DFT results

lanthanum nickel zirconium nitride (LaNiZr₂N₄) [Cmcm]
functional: r²SCAN
magnetisation: 0.11 T
spin polarisation at Fermi level: -63 %

PuAsN [Cmcm]
functional: r²SCAN
magnetisation: 0.89 T
spin polarisation at Fermi level: 83 %

lanthanum nickel iridium germanide (LaNiIrGe₂) [I4̄m2]
functional: r²SCAN
magnetisation: 0.10 T
spin polarisation at Fermi level: 17 %

Sr8NiMn2N8 [C2/m]
functional: r²SCAN
magnetisation: 0.065 T
spin polarisation at Fermi level: 100 %

chromium titanium oxide (CrTiO₄) [P2/c]
functional: r²SCAN+U
magnetisation: 0.40 T

CrFe₃Ir₁₂ intermetallic [P4/mmm]
functional: r²SCAN
magnetisation: 0.13 T
spin polarisation at Fermi level: -4 %

HfTiIrCu intermetallic [F4̄3m]
functional: r²SCAN
magnetisation: 0.016 T
spin polarisation at Fermi level: -2 %

potassium strontium plutonium oxide (K₂Sr₂PuO₆) [C2/m]
functional: r²SCAN+U
magnetisation: 0.11 T

La2Rh [R-3m]
functional: r²SCAN
magnetisation: 0.050 T
spin polarisation at Fermi level: -2 %

Rb₂PuO₂Br₄ [C2/m]
functional: r²SCAN+rVV10
magnetisation: 0.087 T

Ni8RhIr2 [C2/m]
functional: r²SCAN
magnetisation: 0.78 T
spin polarisation at Fermi level: -60 %

Co₃Ni₂Pd₂ intermetallic [C2/m]
functional: r²SCAN
magnetisation: 1.09 T
spin polarisation at Fermi level: -67 %

YWFe₆Co₅ intermetallic [Imm2]
functional: r²SCAN
magnetisation: 1.61 T
spin polarisation at Fermi level: -47 %

cesium strontium neptunium oxide (Cs₂Sr₂NpO₆) [C2/m]
functional: r²SCAN
magnetisation: 0.050 T

cesium nickel protactinium telluride (CsNiPaTe₃) [P2₁/m]
functional: r²SCAN+rVV10
magnetisation: 0.005 T
spin polarisation at Fermi level: 66 %

Mn3Al5 [I4/mmm]
functional: r²SCAN
magnetisation: 0.29 T
spin polarisation at Fermi level: -24 %